Calculated properties

Q: What does transition-state theory on r2SCAN+rVV10 give for the etch step CH3F(g) → CH3 (on 3 Ti) + F (on 3 Ti) (CH3F breaking its C-F bond) on bare Ti(0001) (1.19 nm² cell) (remark: not checked against measurements; r2SCAN+rVV10's magnetism here may be an artefact)?
A: The log10 of the reaction rate per free site (s⁻¹) from the gas at 1 Torr and 25 °C is 4.1, the log10 of the reaction rate per free site (s⁻¹) from the gas at 1 Torr and 250 °C is 3.8, the log10 of the reaction rate per free site (s⁻¹) from the gas at 1 Torr and 600 °C is 3.9, the log10 k_ads→TS (s⁻¹) at 25 °C, adsorbed state as reactant is 8.0, the log10 k_ads→TS (s⁻¹) at 250 °C, adsorbed state as reactant is 10.2 and the log10 k_ads→TS (s⁻¹) at 600 °C, adsorbed state as reactant is 11.4.

Q: What does rev-vdW-DF2//r2SCAN+rVV10 give for the reaction MoCl4* → MoCl3* + Cl* (further dissociation; following MoCl5 → MoCl4* + Cl*; the grafted Mo is bonded to four Mo of the surface) on bare Mo(110) (1.12 nm² cell) (remark: not checked against measurements)?
A: The activation energy E_a is 0.18 eV.

Q: What does PBE0-D3(BJ) on r2SCAN+rVV10 geometries give for the reaction Si-N + HCl → Si-Cl + H-N of one molecule with one Si-N bond in Si40O40N18C10H14 model of amorphous SiOCN with 11 at.% hydrogen (for a single 1.69 Å bond selected for its low transition-state energy, attacked Si coordinated by 2 O and 2 N, leaving N by 1 H and 2 Si at 117° and 135° to that bond) (remark: not checked against measurements; the glass is a bond-switching model)?
A: The energy of the unreacted molecule adjacent to the bond vs. the isolated molecule and guest-free glass is -0.57 eV.

Task: estimate the r²SCAN result for an In atom (neighbours O at 2.08, 2.14, 2.23, 2.26, 2.27 and 2.36 Å; nearest metal Zn at 2.99 Å; 5.22 Å from the defect) at an O vacancy holding one H (charge 0; as H on metal; the missing O was bonded to 1 Ga and 2 Zn; nearest metals Ga at 1.8 Å, Zn at 2.1 Å, Zn at 2.7 Å, Zn at 2.8 Å and Zn at 3.7 Å) in In-Ga-Zn oxide (amorphous, 1:1:2 metal atomic ratio) (remark: a learned potential made the glass; it may ionize in a larger cell; this form is never the stable one in HSE06).
Answer: spin-up minus spin-down s-electron count in the atomic PAW sphere 0.004 electrons, p-electron spin moment of the atom within its PAW sphere 0.001 electrons and n_d↑ − n_d↓ in the atom's PAW sphere 0.001 electrons

Task: estimate the B3LYP-D4/C-PCM with no outer waters result for Ce(C2O4)2(H2O)4⁻ (aq) (dodecahedral, doublet, ligand bound by 4 carboxyl O; ligand, in any protonation state: oxalate).
Answer: shortest Ce–ligand bond distance among the carboxyl O donors 2.441 Å, longest bonded Ce–O(carboxy) distance 2.475 Å, distance from Ce to the nearest coordinated water oxygen 2.638 Å and length of the longest cerium–water bond 2.650 Å

Task: estimate the r2SCAN with HSE06 band edges + a polaron self-interaction correction result for La on Al's site in α-AlF3 (R-3c) (remark: less sure for a partly filled d or f shell; the host's gap may be too narrow).
Answer: trap level E_t − E_v (+/0) 2.19 eV and trap depth E_c − E_t (+/0) 8.32 eV

Task: estimate the r²SCAN result for vacancy-assisted copper migration in Ru (P6_3/mmc) (occupying the Ru lattice site, associated with a missing Ru atom) (remark: not checked against measurements).
Answer: migration barrier in all three dimensions 2.09 eV, peak energy of the highest impurity–vacancy exchange step, measured from the most strongly bound impurity–vacancy pair 1.27 eV and E_b(solute–vacancy), with E_b > 0 for attraction 0.23 eV

Q: What does B2GP-PLYP-D3(BJ)//ωB97X-D3(BJ) give for the process CF3COOH(g) + e⁻ → CF3CO2(g) + H⁺(g) + 2e⁻ (parent molecule: trifluoroacetic acid) (remark: this method's mean absolute error is over its lab check's limit)?
A: The thermodynamic energy threshold E_thr at 0 K is 18.26 eV.

Q: What does r²SCAN give for an O atom (bonded to 2 In and 1 Ga; to 2 In and 2 Ga without the defect; 1.49 Å from the defect) at an O vacancy (charge +2; the missing O was bonded to 1 In and 2 Ga; nearest metals In at 1.9 Å, Ga at 2.0 Å, Ga at 2.1 Å, In at 3.3 Å and In at 3.4 Å) in amorphous In-Ga-O with In:Ga = 1:2 (remark: such values missed their lab check; a learned potential made the glass; includes a lasting rearrangement of the glass)?
A: The nuclear quadrupole coupling constant C_Q of ¹⁷O is 7.75 MHz and the EFG asymmetry parameter η is 0.11.

Q: What does r²SCAN give for C diffusion along the Σ9 (114)[1-10] symmetric tilt grain boundary in bcc W (remark: this method missed its lab check)?
A: The [1-10] diffusion activation energy, migration plus any defect formation is 1.70 eV, the [22-1] diffusion activation energy, migration plus any defect formation is 3.89 eV, the activation energy in the easiest direction minus the bulk value is 0.09 eV and the activation energy in the easiest direction minus the bulk value, plus the segregation energy is -3.12 eV.

Task: estimate the HSE06 on r2SCAN geometries result for an In atom (bonded to 6 O at 2.10 to 2.32 Å) in In-Ga-Zn oxide (amorphous, 2:1:1 metal atomic ratio) (quenched, defect-free, sample ID 6) (remark: such values missed their lab check, which had only other elements; a learned potential made the glass).
Answer: QCC C_Q for In-115 171 MHz

Q: What does PBEsol give for H at the Σ7 (321)[-111] symmetric tilt grain boundary in fcc Rh (one solute atom per 0.81 nm²) (remark: the same calculation in r2SCAN missed its lab check)?
A: The segregation energy at the most stable site, relative to an interstitial site in bulk Rh (negative = favorable segregation) is -0.26 eV.

Q: What does r²SCAN give for a Zn atom (neighbours O at 1.90, 1.91 and 1.99 Å; H at 1.70 Å; nearest metal Zn at 2.78 Å; 1.7 Å from the defect) at an O vacancy holding two H (charge +1; as two H on metals; the missing O was bonded to 2 In and 2 Zn; nearest metals Zn at 1.8 Å, Zn at 2.4 Å, In at 2.5 Å, In at 2.6 Å and Zn at 2.7 Å) in amorphous In-Zn-O with In:Zn = 1:3 (remark: a learned potential made the glass; the structure isn't a minimum in HSE06; this form is never the stable one in HSE06)?
A: The spin-up minus spin-down s-electron count in the atomic PAW sphere is -0.012 electrons, the p-electron spin moment of the atom within its PAW sphere is 0.011 electrons and the n_d↑ − n_d↓ in the atom's PAW sphere is 0.077 electrons.

Task: estimate the HSE06 on r2SCAN+rVV10 geometries result for a periodic (001) heterostructure of rutile-structured TiO2 and HfO2 (2/2 cation-plane stacking, zero stress, I-4 symmetry) (remark: not checked against measurements; functionals give different space groups).
Answer: calculated VBM–CBM gap 4.00 eV

Q: What does LAK + defect scattering theory give for nitrogen in an interstitial position in CuAl (C2/m) (angle between the a and c axes of 125°) (remark: not checked against measurements)?
A: The average residual resistivity per at.% over crystal directions, dilute limit is 17.3 μΩ cm per at.%.

Q: What does optB86b-vdW on r2SCAN geometries give for lanthanum at the titanium position in TiAl3 (I4/mmm) (element-rich limits at μ_i = μ_i(pure element) or where a vacancy formation energy reaches zero, other compounds neglected) (remark: not checked against measurements)?
A: The heat of solution of bulk lanthanum at the Ti-rich limit is 2.44 eV and the heat of solution of bulk lanthanum at the Al-rich limit is 0.83 eV.